Simulation summary

hybrid DFT (HSE06) gives NaHg2O2I (space group Cccm) a calculated bandgap energy of 2.50 eV. r²SCAN0 predicts that tetragonal CsLiWO4 (space group I-4, No. 82) has a calculated bandgap energy of 7.33 eV. DD-r²SCANH predicts that orthorhombic NaLiSi3O7 (space group C2221, No. 20) has a calculated bandgap energy of 8.99 eV. r²SCAN+rVV10 predicts that Mg2Al2SbSe5 (space group P-3m1) has a calculated bandgap energy of 0.85 eV. DFT (PBEsol) gives orthorhombic Cs2SrF4 (space group Cmce, No. 64) a calculated bandgap energy of 5.81 eV. DFT (r2SCAN) gives cubic TiW5Tc2 (space group Pn-3m, No. 224) a calculated bandgap energy of 0.00 eV. DD-r²SCANH with spin-orbit coupling predicts that BiI3 (space group P-31m) has a calculated bandgap energy of 1.90 eV. As measured, BiI3 (R-3) has a band gap of 1.7 eV. HSE06 with spin-orbit coupling predicts that tetragonal K2YCuSb2 (space group P-4m2, No. 115) has a calculated bandgap energy of 1.65 eV.